DFT results

Q: What does HSE give for a vanadium-on-Si substitution adjacent to a vacancy on the Si sublattice in 4H-SiC (4H polytype, charge -1, spin 1, on the hexagonal site of Si and the quasi-cubic site of Si, about Cs symmetry, nucleus: C with 1 V at 1.77 Å and 2 Si at 1.84 Å, 3.41 Å from the atom with the most spin)?
A: The principal ¹³C hyperfine coupling constant of smallest magnitude is 1.92 MHz, the intermediate-magnitude principal value of the ¹³C hyperfine tensor is 2.49 MHz, the ¹³C hyperfine principal value Azz (largest in magnitude) is 14.1 MHz and the core polarisation term of the ¹³C isotropic HFCC is -4.82 MHz.

Task: estimate the HSE result for a substitutional Zr impurity in C in #227 (charge +1, spin 1/2, about Cs symmetry, nucleus: C with 3 C at 1.46 to 1.53 Å and 1 Zr at 1.90 Å, with the most spin, mean of 2 alike).
Answer: principal ¹³C hyperfine coupling constant of smallest magnitude 3.77 MHz, intermediate-magnitude principal value of the ¹³C hyperfine tensor 4.08 MHz, ¹³C hyperfine principal value Azz (largest in magnitude) 102 MHz and core polarisation term of the ¹³C isotropic HFCC -38.4 MHz